Computed values

With PBE, we obtain for neutral interstitial phosphorus (P_i) in Hf2Ti2P3 in R3 (28-atom cell, from the pure elements) an E_form of 2.90 eV.

Calculations on a neutral vacancy on the magnesium sublattice (V_Mg) (site 2 of 3) in Mg5ZnS6 in Cmmm (24-atom cell, from the pure elements) with LDA (remark: doubtful: it includes the strain energy of another functional's geometry) yield an E_form of 5.48 eV.

Calculations on a neutral vacancy on the silver sublattice (V_Ag) in AgCuAl2 in P2/m (32-atom cell, from the pure elements) with PBEsol (remark: doubtful: it includes the strain energy of another functional's geometry) yield an E_form of 0.87 eV.

With r²SCAN, we obtain for a neutral Zr vacancy in ZrGeO4 in I41/a (24-atom cell, from the pure elements) (remark: doubtful: it includes the strain energy of another functional's geometry) an E_form of 18.10 eV.